{"formula": "ZnSnAsSb", "sg": "Cc, No. 9", "case": "substitutional gallium impurity at the zinc site (Ga_Zn), 1 in 8", "xc": "HSE06", "theoretical largest E_g near the Fermi energy [eV]": 0.244, "theoretical highest occupied to lowest unoccupied eigenvalue gap [eV]": 0.000}